{"formula": "m-HfO₂", "case": "(Al_Hf–F_O) defect complex, charge +1, spin 1/2, on the O site with 3 Hf at a mean 2.08 Å, about C1 symmetry, nucleus: Hf with 6 O at 2.02 to 2.23 Å and 1 F at 2.21 Å, 2.19 Å from the atom with the most spin", "xc": "DD-PBE0 on HSE06 geometries", "remark": "a lower, rearranged state exists", "site spin magnetisation (Voronoi-cell integration) [electrons]": -0.005}
{"formula": "low-density a-InGaZnO₄ (ρ = 4.75 g/cm³)", "case": "O atom (of those within 4 Å) whose 1s level changes most at an O vacancy (charge +2)", "xc": "LAK with a full core hole on r2SCAN geometries", "remark": "such values missed their lab check; a learned potential made the glass; some sites include a lasting rearrangement of the glass", "highest of 15 site-resolved oxygen K-edge absorption centroids (taken from 528 to 548 eV, spectra broadened by 1 eV and calibrated to the experimental ZnO peak) [eV]": 538.80, "O K-edge centroid scatter (1σ, 15 sites) [eV]": 0.23, "O K-edge onset shift relative to the same atom without the defect, averaged over 15 sites [eV]": -0.17, "defect-induced shift of the O K-edge XAS onset for the same atom (lowest of 15 sites) [eV]": -1.25, "O K-edge absorption onset shift relative to the same atom without the defect, maximum over 15 sites [eV]": 0.72, "O K-edge NEXAFS onset shift scatter (1σ, N = 15 sites) [eV]": 0.52}
{"formula": "diamond cubic Si", "sg": "Fd-3m", "case": "interstitial Hf, net spin 3 μB at charge +1 and 2 μB at charge 0", "xc": "HSE06", "remark": "the spin is unsure; from an extrapolated curve; such barriers missed their lab check, and real ones can be far lower", "classical electron trapping barrier from configuration-coordinate potential energy curves, defect charge +1 before capture [eV]": 0.20}
{"formula": "clean Ru(0001)", "case": "band of the antisymmetric Mo-O stretch of O bonded to Mo and Ru (one mode per cell) at the reacting site after the step MoO2Cl2 → MoO2Cl* + Cl*, in-plane cell area of 1.0 nm²", "xc": "rev-vdW-DF2", "remark": "the product may have lower forms", "mean bond length ⟨r⟩ of the stretching bonds [Å]": 1.789}
{"formula": "hydroxylated α-Al2O3(0001), with 15.3 bridging OH per nm²", "case": "band of the bend of OH bonded to two Al (the 3rd highest in wavenumber of 3 such; one mode per cell) at the reacting site after the step O-H* + MoF6 → O-MoF5* + HF, 1.4 nm² cell", "xc": "PBEsol", "remark": "such values missed their lab check in r2SCAN+rVV10; the product may have lower forms", "harmonic vibrational frequency [cm-1]": 786}
{"formula": "N vacancy near the pseudomorphic Al₀.₂₅Ga₀.₇₅N/GaN(0001) interface", "case": "4.2-Å depth in GaN relative to interface 1, (0001) (Ga-polar) GaN face adjoining Al₀.₂₅Ga₀.₇₅N, bonded to 4 Ga atoms", "xc": "HSE06", "remark": "one site in one model", "M_tot (spin) for charge state 0 [μ_B]": 1, "d(Ga–Ga), shortest across the vacancy in the 0 charge state [Å]": 2.93, "highest Hirshfeld atomic spin density, on Ga, q = 0 [μ_B]": 0.15}
{"formula": "amorphous mixed oxide of indium, gallium and zinc in the atomic proportions 1:1:2", "case": "Zn atom (bonded to 4 O; 3.95 Å from the defect) at an O vacancy (charge 0; the missing O was bonded to 2 Ga and 1 Zn; nearest metals Ga at 1.5 Å, Ga at 1.8 Å, Ga at 3.2 Å, Zn at 3.3 Å and Zn at 3.4 Å)", "xc": "r²SCAN", "remark": "not checked against measurements; a learned potential made the glass; includes a lasting rearrangement of the glass; with the core hole its sign may differ", "initial-state zinc 1s core-electron binding energy minus its mean value in the film without defects [eV]": -0.67, "Zn 1s binding energy shift in the initial-state approximation, relative to the same atom without the defect [eV]": -0.15}
{"formula": "free pair of neutral phosphorus and chromium atoms", "case": "lowest-lying state found, unrestricted orbitals", "xc": "scalar-relativistic r2SCAN", "number of spin-up minus spin-down electrons with the atoms 0.5 Å apart": 1, "number of spin-up minus spin-down electrons with the atoms 0.8 Å apart": 3, "number of spin-up minus spin-down electrons with the atoms 0.9 Å apart": 3, "number of spin-up minus spin-down electrons with the atoms 1 Å apart": 1, "number of spin-up minus spin-down electrons with the atoms 1.1 Å apart": 3, "number of spin-up minus spin-down electrons with the atoms 1.2 Å apart": 3}
{"formula": "surface reaction CH₃C(O)CH₂O(ads) + O(ads) → CH₂C(O)CH₂O(ads) + OH(ads) on Cu(111)", "xc": "RPBE//rev-vdW-DF2", "reaction barrier referenced to the separately adsorbed reactants [eV]": 0.58}
{"formula": "clean Rh(111)", "case": "O atom (bonded to 2 O, and to Rh of the surface) of intact adsorbed O3, adsorbed at an areal density of 1.01/nm²", "xc": "r2SCAN ΔSCF on r2SCAN+rVV10 geometries", "remark": "not checked against measurements; at best metastable, as a reacted form is lower", "core-level O 1s binding-energy shift (relative to O bonded to 2 O in gaseous O3, after adding the adsorbate-free surface's work function) [eV]": -9.20, "initial-state part of the O 1s shift (relative to O bonded to 2 O in gaseous O3, after adding the adsorbate-free surface's work function) [eV]": -3.74, "final-state (screening) part of the O 1s shift (relative to O bonded to 2 O in gaseous O3, after adding the adsorbate-free surface's work function) [eV]": -5.46}
{"formula": "GaMe3 adsorbed on a free monolayer of h-BN", "case": "coverage 0.74 per nm², intact", "xc": "rev-vdW-DF2//r2SCAN+rVV10", "remark": "not checked against measurements", "adsorption energy, negative when adsorption is favourable [eV]": -0.47}
{"formula": "Hg₂Sr₃", "sg": "P4/mbm", "case": "crystal structure from r2SCAN", "xc": "r2SCAN with spin–orbit coupling + Boltzmann transport with a constant mean free path", "remark": "the same calculation in r2SCAN missed its lab check; a lower, magnetic state may exist; the mean Hall coefficient's sign depends on the scattering that is assumed", "initial slope dρ_H/dB of the ordinary Hall resistivity for B ∥ a at 295 K (negative if electron-like) [×10⁻¹⁰ m³/C]": 2.10, "ordinary weak-field Hall coefficient at 295 K with the field along the c axis (negative for electron-like carriers) [×10⁻¹⁰ m³/C]": 0.777, "direction-averaged initial slope dρ_H/dB of the ordinary Hall resistivity at 295 K (negative if electron-like) [×10⁻¹⁰ m³/C]": 1.66}
{"formula": "Al", "sg": "Fm3̄m", "case": "cleavage fracture on a (111) plane decorated with As_Al substitutional defects, 3.63 As atoms/nm² (1 per 4 primitive surface cells), charge-neutral supercell, cleaved between atomic layers 2.30 Å apart", "xc": "r²SCAN", "unrelaxed E_sep (opening δ = 2.2 Å) [J/m²]": 1.365, "unrelaxed W_sep at large separation [J/m²]": 1.553}
{"formula": "gas-phase ion-pair formation e⁻ + AlH3(NMe3) → AlH2(NMe3)⁺ + H⁻ + e⁻", "xc": "CCSD(T)//ωB97X-D3(BJ)", "remark": "not checked against measurements", "0 K thermochemical threshold energy [eV]": 8.27}
{"formula": "hydroxylated α-cristobalite SiO₂(101) surface with a single-silanol density of 4.9 OH/nm²", "case": "etch step (*CH2)(*O)2SiF + HCl(g) → (*O)2SiClF + *CH3 (HCl breaking the Si-C back bond; CH2 in place of one of the site's O neighbours), surface area of 1.63 nm² per cell", "xc": "rev-vdW-DF2//r2SCAN+rVV10", "remark": "not checked against measurements", "reactant adsorption energy before reaction (negative means binding) [eV]": -0.45, "reaction energy relative to the separated reactants [eV]": 0.40}
{"formula": "reaction 2 NH2* → NH3* + NH* on N-terminated ε-TaN(10-11)", "xc": "optB88-vdW//rev-vdW-DF2", "remark": "not checked against measurements", "reaction energy with each species adsorbed separately [eV]": 0.60}